Calculated properties

Crystal, System, Theory, Remark, Result
(101) surface of α-cristobalite SiO2 with 4.9 Q³ silanols/nm², "band of the Si-O stretch of OH bonded to Si (mixed with the bend of OH bonded to Si; motion of the slab's own bonds; 7 modes per cell) at the reacting site after the step O-MoOCl3* + NH3 → O-MoOCl2(NH2)* + HCl (earlier: MoOCl4 binds at O-H and loses Cl as HCl), slab model with a cell area of 1.6 nm²", r2SCAN+rVV10, the product may have lower forms, mean bond distance of the stretching bonds 1.630 Å; longitudinal Cartesian force constant between the bonded atoms 26.0 eV/Å²; portion of the band attributable to the stated motion 62 %
"Ru(0001), with a quarter layer of O in hcp hollows (2×2)", "band of the antisymmetric Ru-O stretch of O bonded to Al and three Ru (one mode per cell) at the reacting site after the step AlMe3 → AlMe2* + Me*, slab model with a cell area of 1.0 nm²", rev-vdW-DF2, the product may have lower forms, mean bond distance of the stretching bonds 2.128 Å
amorphous Si3N4 at surface coverages of 4.3 nm⁻² for NH2 and 4.3 nm⁻² for NH, "band of the N-H stretch of weakly hydrogen-bonded NH bonded to two Si (one mode per cell) at the reacting site after the step N-H* + Hf(NMe2)4 → N-Hf(NMe2)3* + HNMe2, slab model with a cell area of 1.2 nm²", rev-vdW-DF2, "one small patch, and a learned potential made the glass; the product may have lower forms", mean bond distance of the stretching bonds 1.018 Å
bare β-Ga2O3(010), "band of the Ga-O stretch of O bonded to Ga and Mo (one mode per cell) at the reacting site after the step MoO2Cl2 → MoO2Cl* + Cl*, 1.4 nm² cell", rev-vdW-DF2, "other bonds also changed, which the equation doesn't show; the product may have lower forms", mean bond distance of the stretching bonds 1.901 Å
hydroxylated monoclinic HfO2(-111) with terminal and bridging OH densities of 2.3 and 2.3 nm⁻² respectively, "band of the Mo-C stretch of C bonded to Mo and O (mixed with the skeletal bend at C bonded to Mo and O; the lower in wavenumber of 2 such; one mode per cell) at the reacting site after the step Mo(CO)6 → Mo(CO)5* + CO, slab model with a cell area of 1.3 nm²", r2SCAN+rVV10, the product may have lower forms, mean bond distance of the stretching bonds 2.069 Å; longitudinal Cartesian force constant between the bonded atoms 2.6 eV/Å²; portion of the band attributable to the stated motion 54 %
amorphous InGaZnO4 with 6.9 OH per nm², "band of the symmetric Si-Cl stretch of Cl bonded to Si (mixed with the skeletal bend at Si bonded to two Cl, O and Si; the 3rd highest in wavenumber of 3 such; one mode per cell) at the reacting site before the step O-H* + O-Si(SiCl3)Cl2* → (O)2Si(SiCl3)Cl* + HCl (earlier: Si2Cl6 binds at O-H and loses Cl as HCl; SiCl3 = trichlorosilyl), 1.2 nm² cell", rev-vdW-DF2, "one small patch, and a learned potential made the glass", mean bond distance of the stretching bonds 2.068 Å
hydroxylated α-Al2O3(0001) with a bridging OH density of 15.3 nm⁻², "band of the Al-O stretch of OH bonded to two Al (4 modes per cell) at the reacting site after the step O-H* + MoOCl4 → O-MoOCl3* + HCl, slab model with a cell area of 1.4 nm²", r2SCAN+rVV10, the product may have lower forms, mean bond distance of the stretching bonds 1.798 Å; longitudinal Cartesian force constant between the bonded atoms 12.0 eV/Å²
"Si(100)-(2×1), with one H on each dimer atom", "band of the C-H stretch of CH bonded to two C (5 modes per cell) at the reacting site after the step Si-H* + SiPh(OMe)3 → Si-SiPh(OMe)2* + MeOH, 1.2 nm² cell", r2SCAN+rVV10, the product may have lower forms, mean bond distance of the stretching bonds 1.086 Å; longitudinal Cartesian force constant between the bonded atoms 31.9 eV/Å²
"ZrO2(-111) (monoclinic, hydroxylated, 4.5 bridging OH/nm²)", "band of the Zr-O stretch of O bonded to Hf and Zr (mixed with the symmetric Hf-O stretch of O bonded to Hf and Zr; the higher in wavenumber of 2 such; one mode per cell) at the reacting site after the step O-H* + O-HfCl3* → (O)2HfCl2* + HCl (earlier: HfCl4 binds at O-H and loses Cl as HCl), slab model with a cell area of 1.3 nm²", r2SCAN+rVV10, the product may have lower forms, mean bond distance of the stretching bonds 1.941 Å; longitudinal Cartesian force constant between the bonded atoms 16.2 eV/Å²; portion of the band attributable to the stated motion 54 %
bare Mo(110), "band of the Mo-C stretch of CH3 bonded to Mo and Si (mixed with the skeletal bend at Si bonded to three C and three Mo; one mode per cell) at the reacting site before the step F* + SiMe3* → SiMe3F (earlier: SiMe3F dissociates at its bond to F), 1.1 nm² cell", rev-vdW-DF2, -, mean bond distance of the stretching bonds 2.630 Å
clean Si0.5Ge0.5(001)-2×1, "band of the Si-H stretch of SiH3 bonded to Si (the higher in wavenumber of 2 such; 2 modes per cell) at the reacting site after the step Si2H6(g) → Si2H5* + H* (at the two atoms of one dimer (bare Si and bare Si)), slab model with a cell area of 2.5 nm²", PBEsol, the product may have lower forms, mean bond distance of the stretching bonds 1.501 Å
Ge(100)-(2×1) with the dangling bond of each dimer atom saturated by H, "band of the antisymmetric C-H stretch of CH3 bonded to N (one mode per cell) at the reacting site after the step Ge-H* + Hf(NEtMe)4 → Ge-NEtMe* + HfH(NEtMe)3, slab model with a cell area of 1.3 nm²", rev-vdW-DF2, the product may have lower forms, mean bond distance of the stretching bonds 1.102 Å
"O/Ir(111) at θ = 1/4 ML, fcc hollow sites, (2×2)", "band of the C-C stretch of CH bonded to two C and Pt (mixed with the bend of CH bonded to two C and Pt; the higher in wavenumber of 2 such; one mode per cell) at the reacting site after the step Pt(MeCp)Me3 → C9H15Pt* + H* (Pt(MeCp)Me3 dissociates at a C-H bond of the ring's methyl), slab model with a cell area of 1.0 nm²", rev-vdW-DF2, the product may have lower forms, mean bond distance of the stretching bonds 1.408 Å
clean W(110) surface, "band of the symmetric W-O stretch of O bonded to Mo and two W (mixed with the Mo-O stretch of O bonded to Mo and two W; one mode per cell) at the reacting site after the step MoO2Cl2 → MoO2Cl* + Cl*, slab model with a cell area of 1.1 nm²", rev-vdW-DF2, the product may have lower forms, mean bond distance of the stretching bonds 2.085 Å
"zinc-blende ZnS(110), with one H2S for each top Zn, a third of them split into SH and H", "band of the less bonded S-H stretch of hydrogen-bonded SH2 bonded to Zn (the lower in wavenumber of 2 such; one mode per cell) at the reacting site after the step S-H* + SiMe3(NMe2) → S-SiMe3* + HNMe2, 1.2 nm² cell", r2SCAN+rVV10, the product may have lower forms, mean bond distance of the stretching bonds 1.365 Å; longitudinal Cartesian force constant between the bonded atoms 20.2 eV/Å²; H···S hydrogen-bond length 2.34 Å